DFT results

Crystal & Space group & Method & G-modulus [GPa] & Young's modulus [GPa] \\
\hline
orthorhombic Sc$_{5}$Si$_{2}$Te$_{2}$ & #64 & r²SCAN & 48 & 119 \\
hexagonal KMgSb & #194 & r2SCAN+rVV10 & 18 & 42 \\
scheelite-type lanthanum arsenate & - & r²SCAN & 52 & 138 \\
triclinic potassium dimolybdate & #2 & r²SCAN & 16 & 41 \\